Calculated properties

Calculations on the gas-phase dissociative electron attachment e⁻ + Cu(OMe) → Cu⁻ + OCH3 with CCSD(T)//ωB97X-D3(BJ) (remark: not checked against measurements) yield a 0 K thermochemical threshold energy of 1.42 eV.

With PBE0-D3(BJ)/SMD//B3LYP-D4, we obtain for HF-induced Hf–O bond scission in HfF3-OSi(OH)3 (a cluster representing hafnium silicate) in water (3 further explicit waters, etchant at 1 mol/L, an alternative to the lowest path found, a path on which the metal first binds the new group) (remark: this method missed its lab check; the metal has fewer neighbors than in many solids, so may react far more easily than its film; the metal may hold too few waters; ωB97M-V's barriers on metals are below measured ones; forms with a further bridge, which can be much lower, were left out) a Gibbs free energy barrier at 25 °C (largest rise from the reactants or any preceding minimum) of 41.0 kJ mol⁻¹.

With r²SCAN, we obtain for an O atom (bonded to 2 In and 1 Zn; 2.90 Å from the defect) at interstitial H (charge -1; as H on metal; nearest metals Zn at 1.6 Å, In at 2.1 Å, Zn at 2.1 Å, Ga at 3.0 Å and In at 3.2 Å) in amorphous InGaZnO4 of low density (4.75 g/cm³) (remark: not checked against measurements; a learned potential made the glass; usually not the lowest form at this charge; without the cell's charged background, about 0.2 eV higher per unit of positive charge; with the core hole its sign may differ) an initial-state O 1s core-level binding energy shift relative to the O average in the defect-free film of -0.16 eV and an initial-state contribution to the O 1s binding energy shift, referenced to the same atom with no defect present of -0.06 eV.

Calculations on one impact of a neutral 25 eV Ar atom on Si(100)-(2×1) with H-saturated dimers (1 H on each dimer Si) (incident along the normal, on a line that passes 1.92 Å from Si 1.2 Å below the top and 0.14 Å from Si 2.5 Å below the top, slab at 0 K, at the moment of the greatest force on the projectile) with PBEsol on r2SCAN geometries (remark: not checked against measurements; one trajectory, not a mean) yield a relative potential energy (reference: substrate at rest, projectile far from the surface) of 12.89 eV.

Calculations on Ru on Cu(111)-supported pseudomorphic bilayer Ni (one adatom) with GGA-PBEsol (remark: not checked against measurements; the added element's arrangement is assumed) yield an activation energy for adatom hopping along the easiest direction of 0.117 eV.

Calculations on antipolar orthorhombic HfO2 (space group Pbca) in which yttrium and germanium substitute for 12.5% and 6.25% of the cations, respectively, and 3.12% of the oxygen sites are left empty to compensate (stress-free, one quasi-random Hf26Y4Ge2O62 cell) with GGA-PBEsol (remark: not checked against measurements) yield an energy difference from the polar Pca2_1 phase, E − E(Pca2_1) of -1.8 meV per formula unit.

Calculations on the reaction O-H* + Ru(dmbd)(CO)3 → O-Ru(CO)3(dmbd·H)* (Ru(dmbd)(CO)3 = tricarbonyl(2,3-dimethylbutadiene)ruthenium) on OH- and NH-terminated β-Si3N4(0001) (6.0 OH/nm², 6.0 NH/nm²) (1.50 nm² cell, gas at 10 Pa) with transition-state theory on r2SCAN+rVV10 (remark: this method missed its lab check on sticking probabilities; the product can fall back, so it assumes a further step that takes 1 s; the saddle may be that of another motion; the slab has a lower form) yield a lg(r_net / s⁻¹) per site, competing pathways excluded, T = 150 °C of -10.7, a lg(r_net / s⁻¹) per site, competing pathways excluded, T = 250 °C of -11.5, a lg(r_net / s⁻¹) per site, competing pathways excluded, T = 350 °C of -12.1 and a lg(r_net / s⁻¹) per site, competing pathways excluded, T = 450 °C of -12.5.

With r2SCAN+rVV10, we obtain for AbA-BcB-AbA-stacked 3-layer MoSe2 (sites lettered from the bottom, anions in capitals) an in-plane lattice constant held at the single-layer value of 3.302 Å, a ΔV (top vacuum − bottom vacuum) of 0.0 mV and a vertical electric polarisation P_2D (upwards taken as positive) of 0.000 pC/m.